Formula; Space group; System; Theory; Remark; Ionization potential [eV]; expt.
tetragonal In3PAs2; #119; (100) slab, 6.4 Å thin film; HSE06; -; 5.37; -
monoclinic RbBSe3; #14; (010) slab, 6.1 Å thin film; revPBE+D3(BJ); -; 3.65; -
2H-WSSe; P63mc; sheet, 3 layers; PBE0@PBE; doubtful; 6.27; -
rock salt barium monosulfide; -; (110) slab, 11.4 Å thin film; PBE; -; 3.72; BaS (cubic, Fm-3m): ionisation energy = 4.9 eV (298 K, photoelectric threshold)
Sn4SSe7; -; neutral S-on-Se antisite (site 4 of 7) in a sheet, 36-atom cell; HSE06; doubtful; 6.68; -
orthorhombic Al4GaAs5; #44; (100) slab, 6.0 Å thin film; PBE; -; 5.32; -
rhombohedral LiGaS2 (lithium gallium disulfide); #160; (11-20) slab, 5.4 Å thin film; HSE06@PBE; -; 6.83; -
hexagonal ZnMg3S4; #187; (11-20) slab, 4.2 Å thin film; PBEsol; -; 5.99; -